Formula, Space group, Theory, Remark, Result
La2MgIn3, Fmmm, r2SCAN+rVV10, 62% if the elements aren't told apart, share of the equilibrium shape on its main form of face 44 %
orthorhombic Ni2Pd, #71, DFT-r2SCAN, 69% if the elements aren't told apart, share of the equilibrium shape on its main form of face 36 %
monoclinic V5Mo4Al, #12, r2SCAN+rVV10, 52% if the elements aren't told apart, share of the equilibrium shape on its main form of face 16 %
triclinic Hf3SnO8, #1, DFT-r2SCAN, -, share of the equilibrium shape on its main form of face 23 %; flatness of the equilibrium shape 1.154
wurtzite-kesterite Ag2ZnSiS4, -, r2SCAN+rVV10, -, share of the equilibrium shape on its main form of face 38 %
orthorhombic ZrMoAl, #38, DFT-r2SCAN, 38% if the elements aren't told apart, share of the equilibrium shape on its main form of face 25 %
rhombohedral Tl2Ni3F8, #166, r2SCAN+U, -, share of the equilibrium shape on its main form of face 76 %; flatness of the equilibrium shape 6.56; elongation of the equilibrium shape 1; formation energy of a 5 nm particle -2.129 eV per atom
orthorhombic BiSc3Te2, #63, r2SCAN+rVV10, 53% if the elements aren't told apart, share of the equilibrium shape on its main form of face 35 %
monoclinic Mn4FeGa, #12, DFT-r2SCAN, 53% if the elements aren't told apart, share of the equilibrium shape on its main form of face 28 %
monoclinic Zr5Ti7O24, #7, r2SCAN+rVV10, -, share of the equilibrium shape on its main form of face 24 %; sphericity of the equilibrium shape 0.93
monoclinic Sc8Se3S4, #12, r2SCAN+rVV10, 66% if the elements aren't told apart, share of the equilibrium shape on its main form of face 33 %
trigonal TiNi3Al2, #164, r2SCAN+rVV10, 92% if the elements aren't told apart, share of the equilibrium shape on its main form of face 47 %